1. dissociation of adsorbed cyclo[CCHCH2CHCHCHCHCH] into cyclo[CCCH2CHCHCHCHCH]* and H* on Cu(111): optB88-vdW//rev-vdW-DF2 (remark: the same calculation in rev-vdW-DF2 missed its lab check) intrinsic activation energy of the surface step, from the adsorbed reactant 1.15 eV
2. gas-phase reaction BBr3 → BBr2 + Br: PBE0-D3(BJ) d(B-Br) to the leaving ligand in the reactant 1.894 Å, cumulative Wiberg-Mayer bond order of the leaving ligand to the remaining fragment 1.24, relaxed bond stiffness (inverse compliance) of the bond being cleaved 291 N/m, Σq_Bader over the atoms of the leaving ligand, reactant state -0.56 e, non-ZPE-corrected dissociation energy to fragments in their unrelaxed geometries 426 kJ/mol
3. silylated alpha-cristobalite SiO2 (101) surface, 2.4 O-SiMe3 and 2.4 OH per square nanometer, etch step (*O)Si(CH3)3 + COF2(g) → (*O)SiF(CH3)2 + CH3(COF)(g) (COF2 replacing CH3), lateral cell area of 1.63 nm²: HSE06-D3(BJ)//r2SCAN+rVV10 (remark: not checked against measurements) pre-reaction adsorption energy, negative for a bound state -0.26 eV, energy of reaction between the separated reactants and the separated products -1.84 eV, ΔE (separated reactants → separated products, best site) -2.14 eV, final-state energy before desorption, relative to the separated reactants -2.44 eV
4. the gas-phase reaction TiI4 → TiI3 + I: PBE0-D3(BJ) BDE_298 229.2 kJ/mol, reaction entropy at a temperature of 298 K and a pressure of 1 bar 152 J/(mol K)
5. aqueous reaction between Si(CH3)3(OSi(OH)3) and NH3 yielding Si(CH3)3(NH2) plus Si(OH)4, pure water as a continuum only, non-dissociated solutes at 1 mol/L: r2SCAN-D4/SMD//B3LYP-D4 (remark: checked against only a few measurements) ΔrG(25 °C) 58.8 kJ/mol
6. gas-phase ion-pair formation e⁻ + YCl2(OiPr) → YCl(OiPr)⁺ + Cl⁻ + e⁻: PBE0-D3(BJ)//ωB97X-D3(BJ) (remark: not checked against measurements) thermochemical threshold Eth(0 K) 7.56 eV
7. Σ3 (111) symmetric tilt grain boundary about the [1-10] axis in CsCl-type RuAl, with Si substituting for Ru, 6.49 solute atoms/nm²: PBEsol + Landauer transport (remark: the same calculation in r2SCAN missed its lab check on pure metals' clean boundaries; the functionals differ widely on the added resistance; may not be converged) additional specific resistance due to the solute 0.090 fΩ m², AR 1.59 fΩ m², ⟨R⟩, average electron reflection probability 68.8 %, specific Landauer conductance (per unit area) 0.4320 ×10¹⁵ S/m²
8. an isolated pair of neutral Pd atoms, lowest electronic state found, relative to the separate atoms: scalar-relativistic MP2 (remark: not checked against measurements) interaction energy ΔE_int at 1 Å 212.7 eV, interaction energy ΔE_int at 1.1 Å 135.7 eV, interaction energy ΔE_int at 1.2 Å 87.02 eV, interaction energy ΔE_int at 1.3 Å 55.73 eV, interaction energy ΔE_int at 1.4 Å 35.15 eV, interaction energy ΔE_int at 1.5 Å 21.24 eV
9. clean W(110), ordered monolayer of the phosphonic acid C4H11O3P (R-PO(OH)2 → RPO3H* + ½ H2, R = butyl): r2SCAN+rVV10 on rev-vdW-DF2 geometries (remark: not checked against measurements; a small difference, which magnifies errors) energy change per molecule added on taking the packing density from 3.54 to 4.04 per nm² (negative if energy is released) -3.6 eV, energy change per molecule added on taking the packing density from 4.04 to 4.72 per nm² (negative if energy is released) -4.1 eV
10. amorphous Si3N4, surface groups: 4.3 NH2/nm² + 4.3 NH/nm², bis(ethylcyclopentadienyl)ruthenium adsorbed on a full inhibitor layer of acetylacetone (enol) (bound by Hacac + NH2* → C5H7O2* + NH3; 3.4 per nm²), less one molecule per cell,, lateral cell area: 1.16 nm²: transition-state theory on optB88-vdW//r2SCAN+rVV10 (remark: not checked against measurements; one patch of a glass that a learned potential made; the slab has a lower form; with estimated vibrations) molecular desorption activation energy from the local Arrhenius slope at 250 °C 0.98 eV, log10 of the molecular desorption rate constant in s⁻¹ at 150 °C 6.6, log10 of the molecular desorption rate constant in s⁻¹ at 250 °C 8.8, log10 of the molecular desorption rate constant in s⁻¹ at 350 °C 10.3
11. otherwise clean Si0.5Ge0.5(001)(2×1) of an unrelaxed epilayer lattice-locked to silicon, −2.0% biaxial strain, reaction PH* → P* + H* (decomposition of an adsorbed fragment; the group's H moves to a surface Ge atom that is bonded to its site) bridging neighbouring atoms of two dimers in one row (Si and Si), 2.36 nm² slab cell: transition-state theory on RPBE//r2SCAN+rVV10 (remark: r2SCAN+rVV10 missed its lab check on barriers; one random arrangement of the alloy; the reference surface relaxed to a lower form) log10 of the rate coefficient for crossing the barrier, in s⁻¹, at 400 °C 4.1, log10 of the rate coefficient for crossing the barrier, in s⁻¹, at 600 °C 6.1, log10 of the rate coefficient for crossing the barrier, in s⁻¹, at 800 °C 7.4, log10 of the rate coefficient for crossing the barrier, in s⁻¹, at 1000 °C 8.3
12. third transition state in the aqueous cleavage of the Ga-O bond of [Ga(OH)3-OSi(OH)3]⁻ (a cluster model of a silicate of Ga) by HF2⁻, 3 further explicit waters, etchant at 1 mol/L, a path on which the metal first binds the new group; at this point: Ga-O breaks: ωB97M-V/SMD//B3LYP-D4 (remark: continuum solvation is poor at so high a charge) Ga–O(leaving group) Wiberg bond index 0.10, IAO atomic charge at the Ga centre 1.40 e, charge of the departing O atom in the intrinsic atomic orbital basis -1.05 e
13. interstitial O atom in the vicinity of the a-HfO2/a-InGaZn4O7 interface, 3.3 Å into the amorphous InGaZn4O7 from interface 1, bonded to 1 O + 2 Zn at charge 0, bonded to 1 Hf + 3 Zn at charge -2, Fermi level at the VBM of amorphous InGaZn4O7, against O2 molecules: HSE06 hybrid DFT (remark: one site in one model; not checked against measurements) formation energy of the 0 charge state 1.05 eV
14. wurtzite GaN (P63mc), germanium on the nitrogen site, net magnetization 2 μB (q = +3), 3 μB (q = +2): DD-r2SCAN + one-dimensional multiphonon theory with HSE06 coupling (remark: one charge is never the lowest (negative U); the same atoms are lower as another defect; the spin is unsure; the carrier changes its orbital on the way; one vibration describes it poorly; from an extrapolated curve; other routes probably dominate; depends on where the coupling is taken; such values missed their lab check badly, and real capture can be far faster) electron capture cross section by direct multiphonon emission at room temperature for the defect in charge state +3 3.6e-16 cm²
15. bare Si(100) slab with p(2×2) dimer buckling, Ta atom (bonded to 5 Cl, and to Si of the surface) of intact adsorbed TaCl5, surface coverage 0.85 nm⁻²: r2SCAN ΔSCF on r2SCAN+rVV10 geometries (remark: not checked against measurements; partly dissociated, with a bond stretched by over 18%; at best metastable, as a reacted form is lower; less sure, as electrons probably drifted into a level that the hole pulls down; less sure for a transition metal in a compound) Ta 4f7/2 CLS relative to Ta coordinated to 5 Cl in an isolated TaCl5 molecule -3.18 eV, final-state contribution to the Ta 4f7/2 core-level shift relative to Ta bonded to 5 Cl in gas-phase TaCl5 -3.07 eV
16. Kr + Au system (two neutral atoms in free space), collision treated classically, repulsive wall only, lowest state found, as a function of relative translational energy: scalar-relativistic MP2 (remark: not checked against measurements) elastic momentum-transfer cross section Qm at 100 eV 5.09 Å², elastic momentum-transfer cross section Qm at 300 eV 3.32 Å², elastic momentum-transfer cross section Qm at 1000 eV 1.91 Å², elastic momentum-transfer cross section Qm at 3000 eV 1.05 Å²